Simulation summary

Q: What does r2SCAN+rVV10 give for a free-standing (101) film of 6 cation layers cut from tetragonal (P42/nmc) HfO2 (indexed on a 3.6 × 3.6 × 5.2 Å cell, bare, doped with 1 Ti for Hf per 45 Å² cell, dopants in the middle layers) (remark: not checked against measurements)?
A: The average ECN of Ti is 4.2, the average Ti bond length is 1.897 Å, the mean Bader charge q_B of titanium is 2.32 e and the average change in bond vectors far from the dopants is 0.05 Å.